{"compound": "ZnIn2Te4", "space_group": "I-4", "system": "-0.8% biaxial strain in the (001) plane", "method": "HSE06@PBE", "computed smallest direct gap [eV]": 1.432, "measured": "unstrained ZnIn2Te4 (I-4): smallest direct gap = 1.87 eV (reflectivity)"}
{"compound": "orthorhombic Hf₂ZrTiO₈", "space_group": "C222", "system": "+0.8% axial strain in the [001] direction", "method": "DFT (PBEsol)", "E_strained − E_unstrained [meV per atom]": 0.332, "stress along the uniaxial loading direction (positive for tension) [GPa]": 1.054}
{"compound": "monoclinic Y₂GaAlP₄", "space_group": "Cm", "method": "HSE06@PBE", "computed Eg [eV]": 1.6}
{"compound": "orthorhombic NdOCl", "space_group": "Cmme", "system": "in the NdOBr lattice", "method": "DFT (PBEsol)", "maximum local spin moment [μB]": 2.831}
{"compound": "BaSrHf2O6", "space_group": "P4/mmm", "system": "+2% biaxial strain in the (100) plane", "method": "DFT (PBE)", "remark": "doubtful", "hole effective mass (harmonic mean over directions) [mₑ]": 1.201}
{"compound": "monoclinic Ca₂GeO₄", "space_group": "P2₁/c", "method": "MACE-MPA-0 (machine-learned potential)", "remark": "without LO-TO splitting", "top zone-centre optical mode [cm^-1]": 735}
{"compound": "hexagonal ZrTiS₄", "space_group": "P6̄m2", "method": "DFT-LDA", "remark": "doubtful", "density of electronic states g(E) within roughly 0.2 eV on either side of the Fermi level [states/eV per atom]": 0.357}
{"compound": "TiSn2S4Se2", "space_group": "P3m1", "method": "PET-MAD-S 1.6+D3(BJ) (machine-learned potential)", "Voigt–Reuss–Hill shear modulus [GPa]": 23.44, "Young's modulus E in the Hill approximation [GPa]": 58.74, "elastic stiffness coefficient c11 [GPa]": 126.3, "elastic stiffness coefficient c12 [GPa]": 37.54, "elastic stiffness coefficient c13 [GPa]": 12.26, "elastic stiffness coefficient c33 [GPa]": 41.33}